Computed values

[rev-vdW-DF2] BHCl2 on the (110) surface of molybdenum: nearest-neighbour Cl_ads–Mo_surf distance = 2.53 Å, nearest-neighbour B_ads–Mo_surf distance = 2.30 Å, nearest-neighbour H_ads–Mo_surf distance = 1.96 Å, d(Cl–B) in the adsorbate = 1.89 Å, d(B–H) in the adsorbate = 1.28 Å